Computed values

[DFT (r2SCAN)] P replacing Ni at the Σ11 (113)[1-10] STGB in fluorite-structure NiSi2, Ni substitutional site, 1.9 Å off the boundary plane, 1 solute/0.72 nm² (remark: not checked against measurements): segregation energy from a substitutional site in bulk NiSi2 (negative if bound) = -1.52 eV